First-principles data

## C12H16K2MgN12O16 (space group #12)
HSE06 results
theoretical electronic band gap: 6.1 eV

## BaZnAsF (space group #129)
HSE06 results
theoretical electronic band gap: 1.0 eV

## beta-dinickel diphosphate
HSE06 results
theoretical electronic band gap: 5.3 eV

## Sr2CuF6 (space group #32)
r²SCAN+U results
theoretical electronic band gap: 2.9 eV

## Tl2MgRh3F12 (space group #166)
r²SCAN results
theoretical electronic band gap: 0.0 eV

## cubic Ba2BiSbO6
GW (G0W0 from r²SCAN) results
theoretical electronic band gap: 3.1 eV

## CdIn4Sb4Se (space group #160)
r²SCAN+rVV10 results
theoretical electronic band gap: 0.1 eV

## LiSr3TaO6 (space group #167)
GW (G0W0 from r²SCAN) results
theoretical electronic band gap: 6.1 eV

## CrTiCl6 (space group #15)
HSE06 results
theoretical electronic band gap: 2.4 eV

## BaAc2H8 (space group #71)
HSE06 results
theoretical electronic band gap: 2.5 eV

## Cs2Np2VSe6 (space group #12)
HSE06 results
theoretical electronic band gap: 1.4 eV

## tetrafluorodiborane (B2F4) (space group #14)
r²SCAN+rVV10 results
theoretical electronic band gap: 5.2 eV

## C8H10MnN4O6 (space group #14)
HSE06 results
theoretical electronic band gap: 4.0 eV

## SrFeIrO6 (space group #149)
HSE06 results
theoretical electronic band gap: 1.8 eV

## Na5AuO3 (space group #12)
r²SCAN results
theoretical electronic band gap: 2.5 eV

## monoclinic zinc metasilicate pyroxene
HSE06 results
theoretical electronic band gap: 5.5 eV

## Tl4PuS4 (space group #12)
r²SCAN+rVV10 results
theoretical electronic band gap: 0.4 eV

## NiPd5Al6 (space group #71)
r²SCAN results
theoretical electronic band gap: 0.0 eV

## Cu2AgZn2 (space group #12)
r²SCAN results
theoretical electronic band gap: 0.0 eV

## Rb2Mn2US6 (space group #12)
HSE06 results
theoretical electronic band gap: 0.1 eV

## KMo2O2(PO4)(P2O7) (space group #15)
HSE06 results
theoretical electronic band gap: 3.0 eV

## RbNiCrCl6 (space group P312)
HSE06 results
theoretical electronic band gap: 4.0 eV

## LaMgNiSn2 (space group #129)
r²SCAN results
theoretical electronic band gap: 0.0 eV

## NbV2Pd6 (space group #12)
r²SCAN results
theoretical electronic band gap: 0.0 eV